IrRhZnSn, (110) film, about 9 Å thick, with Co for the outermost Ir
functional: hybrid DFT (HSE06)
remark: doubtful
electron work function: 4.68 eV

(001)-oriented Sc₂ZnN surface in Cmcm, #63, 13.3 Å film
functional: HSE12s
electron work function: 3.49 eV

(100)-oriented Nb₂Fe surface in I4/mcm, #140, 12.0 Å film
functional: TASK
electron work function: 2.50 eV

(100)-oriented MgSc₂Pt₂ surface in P4/mbm, #127, 14.9 Å film
functional: DFT (r2SCAN)
electron work function: 3.51 eV

(001)-oriented TiNb₂Mo₆ surface in P-1, #2, 15.1 Å film
functional: r2SCAN+SOC
electron work function: 4.01 eV

(100)-oriented V₅Al₃ surface in I4/mmm, #139, 3.7 Å film
functional: DFT-PBEsol
electron work function: 4.40 eV

TiPd2Sn, (110) film, about 9 Å thick, with Ni for the outermost Pd
functional: hybrid DFT (HSE06)
electron work function: 4.31 eV

(0001)-oriented Au₂Sb surface in P6₃/mmc, #194, 12.8 Å film
functional: DFT-PBEsol
electron work function: 4.76 eV

(110)-oriented MnFe₂PtNi₂ surface in P4mm, #99, 3.7 Å film
functional: N12
remark: not the ground state
electron work function: 4.45 eV

(110)-oriented ZrPdAg surface in I4mm, #107, 4.9 Å film
functional: DFT-PBEsol
electron work function: 4.20 eV

(100)-oriented CaRuNiSi₂ surface in I-4m2, #119, 4.0 Å film
functional: DFT-PBEsol
electron work function: 4.25 eV

(010)-oriented Ga₂PSb surface in C2/m, #12, 7.3 Å film
functional: hybrid DFT (HSE06)
electron work function: 4.59 eV